Computed values

The Hf-Mg pair (Hf_Al–Mg_Al) in theta-alumina (charge -1, spin 1/2, on the Al site with 6 O at a mean 1.93 Å and the Al site with 6 O at a mean 1.93 Å, about C1 symmetry, nucleus: O with 3 Al at 1.78 to 1.83 Å, 3.18 Å from the atom with the most spin) was studied in r2SCAN on HSE06 geometries, where its ¹⁷O quadrupole coupling constant equals 3.36 MHz and its atomic spin population (Voronoi partitioning) equals 0.083 electrons.

A Ga atom (bonded to 4 O at 1.81 to 1.93 Å) in a-InGaZnO4 cooled at a rate of 3 × 10¹² K/s (quenched, defect-free, sample ID 6) was studied in HSE06 on r2SCAN geometries (remark: such values missed their lab check; a learned potential made the glass), where its ⁷¹Ga C_Q equals -23.4 MHz.

Within RPBE, CdS (cadmium sulfide) [No. 186] (WZ, [10-10] tension, other σ_ij = 0) (remark: not checked against measurements) is found to have a nominal tensile strain at the stress maximum of 15.7 %.

The Cl-H pair (Cl_C–H_i) in 4H-silicon carbide [No. 186] (k configuration on the C sublattice, M(q = +2) = 0 μ_B, M(q = +1) = 1 μ_B) was studied in r2SCAN meta-GGA (remark: depends on the cell's size; such values missed their lab check), where its energy released on relaxing charge state +2 from the equilibrium geometry of charge state +1 to its own equals 0.67 eV, its Huang–Rhys factor S for relaxation in charge state +2 from the geometry of charge state +1 equals 13, its effective mode energy in charge state +2, one-dimensional +2/+1 configuration coordinate equals 48 meV, its energy released on relaxing charge state +1 from the equilibrium geometry of charge state +2 to its own equals 0.37 eV, its Huang–Rhys factor S for relaxation in charge state +1 from the geometry of charge state +2 equals 7.8 and its effective mode energy in charge state +1, one-dimensional +2/+1 configuration coordinate equals 40 meV.

Within PW6B95-D3(BJ)//ωB97X-D3(BJ), the vapor-phase reaction CpRu(CO)2Et + SiH(CH3)3 ⟶ CpRu(CO)2H + Si(CH2CH3)(CH3)3 (remark: not checked against measurements) is found to have an enthalpy change from reactants to products at 298 K of -63.8 kJ/mol.

An In atom (bonded to 5 O; 3.97 Å from the defect) at an O vacancy (charge 0; the missing O was bonded to 4 In; nearest metals In at 1.8 Å, In at 1.9 Å, In at 2.2 Å, In at 2.9 Å and In at 3.5 Å) in In2O3 (amorphous) was studied in HSE06 on r2SCAN geometries (remark: such values missed their lab check, which had only other elements; a learned potential made the glass; it may ionize in a larger cell; the sign means little, as η is near 1), where its ¹¹⁵In quadrupole coupling C_Q (eQV_zz/h) equals 120 MHz.

an excess chlorine atom in a-W64B20N16 (in one cell, at the most stable site, with nearby atoms W 2.43, W 2.43, W 2.44, W 2.54, N 2.72, N 2.76, W 2.84 Å away) was studied in r2SCAN meta-GGA (remark: a most stable site has a host atom moved to another place, and a lower one may have been missed; a learned potential made the glass), where its Bader charge Q_B of chlorine equals -0.68 e, its estimated partial volume per Cl atom equals 16.0 Å³ and its Δr_max over all host atoms (found for W) equals 2.32 Å.

Within a mean-field microkinetic model on optB88-vdW//rev-vdW-DF2 (worse than guessing on published processes), thermal ALD of ZrAl3 on Al-terminated D023-ZrAl3(110) from ZrBr4, then AlH3(N(CH3)3) (doses: 10 Pa for 2 s then 100 Pa for 10 s, with 5 s purges) (remark: this model missed its lab check; some by-products' volatility is assumed; the cycles deposit an excess of the co-reactant's metal, off the film's composition; the co-reactant alone keeps depositing its own metal) is found to have a net growth per cycle (GPC) of Al at 200 °C of 99000 atoms/nm² and a net growth per cycle (GPC) of Zr at 200 °C of 2.3 atoms/nm².

Within r2SCAN molecular dynamics, the recoil ejection of GeCl from the surface of initially bare Ge(100), with buckled dimers (p(2×2)), then modified (added Cl: 3.1 per nm²) (kick along the outward normal to the group GeCl as a whole, which has 3 Ge-Ge bonds to the surface and whose Ge lies 2.03 Å below the highest atom, 1.28 nm² cell at 0 K, one trajectory after a recoil of 6.1 eV) is found to have a Δr_max of the slab atoms as the ejected GeCl comes clear of 1.67 Å.

Within r2SCAN on HSE06 geometries, the Lu-Sc pair (Lu_Hf–Sc_Hf) in monoclinic hafnium oxide (charge -1, spin 1/2, about C1 symmetry, nucleus: Lu with 7 O at 2.14 to 2.33 Å, part of the defect, 2.24 Å from the atom with the most spin) (remark: this charge is never the stable one) is found to have an atomic spin population (Voronoi partitioning) of 0.008 electrons.

Within r2SCAN on HSE06 geometries, W on C's site in C [Fd-3m] (charge -1, spin 1/2, about D2d symmetry, nucleus: C with 4 C at 1.52 to 1.55 Å, 3.93 Å from the atom with the most spin, mean of 4 alike) (remark: in a test radical the isotropic part was over 25% off the all-electron value) is found to have an isotropic ¹³C hyperfine coupling constant of 4.43 MHz and a ¹³C anisotropic hyperfine parameter b (A∥ = a + 2b) of 0.82 MHz.

The Ar interstitial (Ar_i) in orthorhombic antimony selenide was studied in r2SCAN+rVV10, where its closest argon–selenium distance, charge state 0 equals 3.04 Å.

gaseous CrCp(CO)(NO) (name: carbonyl(cyclopentadienyl)(nitrosyl)chromium) was studied in B2GP-PLYP-D3(BJ)//ωB97X-D3(BJ) (remark: not checked against measurements), where its IE_v equals 7.13 eV, its VEA equals 0.44 eV, its adiabatic EA equals 0.79 eV and its VDE (anion) equals 0.94 eV.

The reaction Zr(NH2)3* + F* → Zr vacancy + ZrF(NH2)3(g) at a top Zr atom (originally bonded to 6 F; already out on the surface, 6.4 Å from its lattice site) on fluorinated m-ZrO2(-111) with 18.0 F/nm² (with surface reconstruction, 1.33 nm² surface cell) was studied in HSE06-D3(BJ)//r2SCAN+rVV10 (remark: not checked against measurements; includes a rearrangement of the surface; the surface has many rebuilt forms, and lower ones may exist; the surface is metastable, as it has a lower form), where its etch product desorption energy equals 4.23 eV.

An O atom (bonded to 2 In and 1 Ga at 1.78 to 2.18 Å) in amorphous In-Ga oxide (In:Ga = 3:1) (defect-free, quenched sample 6) was studied in HSE06 on r2SCAN geometries (remark: such values missed their lab check; a learned potential made the glass), where its ¹⁷O quadrupolar coupling constant C_Q equals 6.15 MHz.

Within r2SCAN meta-GGA, InAlP2 (space group P-4m2) in which Sn replaces 3.12% of the Al atoms (3.4×10²⁰ cm⁻³) (ordered alloy, neutral dopants in a periodic supercell, undoped r2SCAN lattice parameters, -42m site symmetry) (remark: not checked against measurements) is found to have a mean bond distance between the tin atom and its first neighbours of 2.601 Å, a displacement of the Sn atom from its ideal lattice site of 0.00 Å, a spin magnetic moment per dopant atom of 0.82 Bohr magnetons and an average first-shell distance around the replaced atom in the undoped lattice of 2.389 Å.